DFT results

Calculations on Ni$_{7}$Sn in P-6m2, no. 187 with SCAN+rVV10 yield a net moment of 0.48 μB/atom.
Calculations on MoMnIrGe in F-43m, no. 216 with WC (remark: doubtful) yield a net moment of 0.53 μB/atom.
Calculations on Mn$_{2}$AlB$_{2}$ MAB phase in Cmmm, no. 65 (120° spin-spiral state) with LDA yield a net moment of 0.00 μB/atom.
Calculations on Sc2Co4SnGe in P4/nmm with r2SCAN+rVV10 yield a net moment of 0.26 μB/atom.
With PBEsol, we obtain for AmBr$_{3}$ in P6$_{3}$/m, no. 176 a net moment of 1.50 μB/atom.
With TASK, we obtain for Mn$_{3}$P$_{4}$ in Immm, no. 71 a net moment of 1.29 μB/atom.
With r²SCAN, we obtain for CdMnTe$_{2}$ in Cm, no. 8 a net moment of 0.00 μB/atom.
With v2-sregTM, we obtain for Cr$_{7}$S$_{8}$ in C2/m, no. 12 (in the unit cell of Cr$_{7}$Se$_{8}$) a net moment of 1.64 μB/atom.
Calculations on Ni$_{5}$CoPd$_{3}$Pt in Pmm2, no. 25 with PBEsol yield a net moment of 0.67 μB/atom.
With PBEsol, we obtain for Ir$_{6}$CoNi in C2/m, no. 12 (120° spin-spiral state) (remark: doubtful) a net moment of 0.00 μB/atom.
With SOGGA11, we obtain for Fe$_{13}$Co$_{2}$ in C2/m, no. 12 a net moment of 2.25 μB/atom.
Calculations on SmIr$_{3}$B in Pm-3m, no. 221 with r²SCAN yield a net moment of 0.99 μB/atom.
Calculations on NiO in R3m, no. 160 with vdW-DF-cx yield a net moment of 0.87 μB/atom.
Calculations on Fe$_{3}$Co$_{4}$Pd in Pm, no. 6 ((001) in-plane biaxial strain of -1.5%) with PBEsol yield a net moment of 1.86 μB/atom.
Calculations on CrFe$_{3}$ in P4/mmm, no. 123 with WC yield a net moment of 1.43 μB/atom.
Calculations on BaAg$_{2}$MnS$_{4}$ in I222, no. 23 with WC yield a net moment of 0.39 μB/atom.
With PBEsol, we obtain for Fe$_{5}$B$_{2}$ in C2/c, no. 15 a net moment of 1.31 μB/atom.
Calculations on CrCo in Pm-3m with r²SCAN yield a net moment of 0.75 μB/atom.
Calculations on Nb$_{5}$Fe in C2/m, no. 12 (in the unit cell of Zr$_{5}$Fe) with PBEsol yield a net moment of 0.13 μB/atom.
With PBEsol+SOC, we obtain for UNi$_{2}$B$_{2}$C in I4/mmm, no. 139 a net moment of 0.00 μB/atom.
With WC, we obtain for Mn$_{2}$NiGa$_{3}$ in P4/mmm, no. 123 a net moment of 0.73 μB/atom.
With AM05, we obtain for FeV2InN in P4/mmm (on the lattice of FeCo2InN) a net moment of 0.32 μB/atom.
With HSE06, we obtain for KUCuS$_{3}$ in Cmcm, no. 63 (+1.5% uniaxial deformation along [001]) a net moment of 0.33 μB/atom.
Calculations on Cs$_{2}$CrBr$_{6}$ in Fm-3m, no. 225 (uniaxial [110] strain of +3%, laterally clamped) with MS-B86bl yield a net moment of 0.26 μB/atom.
With LDA, we obtain for UPdSb2 in P4/nmm (remark: not the ground state) a net moment of 0.40 μB/atom.
Calculations on Sr$_{2}$MnNbO$_{6}$ in Fm-3m, no. 225 with WC yield a net moment of 0.37 μB/atom.
Calculations on Hf$_{2}$MnSe$_{3}$S$_{3}$ in Cm, no. 8 (in the unit cell of Ti$_{2}$MnSe$_{3}$S$_{3}$) with PBEsol yield a net moment of 0.31 μB/atom.
Calculations on PuRu in Pm-3m, no. 221 (+1.6% uniaxial deformation along [110]) with PBEsol (remark: doubtful) yield a net moment of 2.14 μB/atom.
Calculations on ZrCrSb in Pnma, no. 62 with PBEsol+SOC yield a net moment of 0.00 μB/atom.
With r²SCAN, we obtain for Fe2Co7Pt3 in Cm a net moment of 1.64 μB/atom.
With PBEsol, we obtain for UFe2Ge2 in I4/mmm (remark: doubtful) a net moment of 0.17 μB/atom.
Calculations on Sc2CoSn in P4/mmm with PBEsol (remark: doubtful) yield a net moment of 0.14 μB/atom.